Calculated properties

r2SCAN on PBEsol geometries run on NiAl in Pm-3m, randomly placed P atoms on Al sites, 6.1 per 100 lattice sites, or 12% of the Al sites finished: approx. Ni share of PDOS(EF) = 89 %, approx. Al share of PDOS(EF) = 8 %, approx. P share of PDOS(EF) = 3 %
LAK on r2SCAN geometries run on amorphous Ga-Zn oxide (Ga:Zn = 2:1), O atom (bonded to 2 Ga and 1 Zn; 3.40 Å from the defect) at interstitial H (charge +1; as a hydroxyl; nearest metals Ga at 2.4 Å, Ga at 2.5 Å, Zn at 2.5 Å, Ga at 2.6 Å and Ga at 3.4 Å) (remark: such values missed their lab check; a learned potential made the glass; includes a lasting rearrangement of the glass) finished: ¹⁷O quadrupolar coupling constant C_Q = 4.61 MHz
LAK on r2SCAN geometries run on amorphous mixed oxide of indium, gallium and zinc in the atomic proportions 1:2:1, O atom (of a hydroxyl; neighbours Ga at 1.99 Å (which has 5 O), Zn at 2.25 Å (4 O), In at 2.28 Å (6 O); H at 1.003 Å; 1.0 Å from the defect) at interstitial H (charge +1; as a hydroxyl; nearest metals Zn at 2.3 Å, In at 2.4 Å, Ga at 2.6 Å, In at 2.6 Å and Ga at 2.8 Å) (remark: such values missed their lab check; a learned potential made the glass) finished: ¹⁷O quadrupolar coupling constant C_Q = -4.68 MHz, quadrupolar asymmetry parameter ηQ = 0.58
ωB97M-V/SMD//B3LYP-D4 run on H₃O⁺-mediated Si–N hydrolysis in the SiN_x cluster model Si(NHSiH₃)F₂-NHSiH₃ in aqueous acid, associative pathway, second alternative to the lowest one located, 3 additional explicit waters, etchant concentration 1 mol/L (remark: this method missed its lab check; ωB97M-V's Si-N barriers are far below those from measured etch rates) finished: Gibbs energy of activation at 25 °C taken as the largest increase from the reactants or any preceding minimum = 60.0 kJ mol⁻¹